DFT results

When substitutional Si on the Ta sublattice paired with a single Ta vacancy in Ta2Si (ditantalum silicide) (space group I4/mcm, #140) is calculated with r²SCAN + transition-state theory with r²SCAN vibrations (remark: this method missed its lab check on diffusion in compounds; a lower path may exist), the log₁₀(Dd / cm² s⁻¹) of the defect itself at 300 °C, perpendicular to the c axis is -34.6. When an O atom (bonded to 1 Ga and 2 Zn; 3.83 Å from the defect) at an O vacancy holding two H (charge +2; as one H on metal and a hydroxyl; the missing O was bonded to 3 Ga; nearest metals Ga at 1.6 Å, Ga at 2.1 Å, Ga at 2.7 Å, Ga at 2.9 Å and In at 3.4 Å) in a-InGaZnO4 (cooling rate 3 K/ps) is calculated with LAK on r²SCAN geometries (remark: such values missed their lab check; a learned potential made the glass; includes a lasting rearrangement of the glass; the sign means little, as η is near 1), the ¹⁷O quadrupole coupling constant (C_Q) is -4.13 MHz.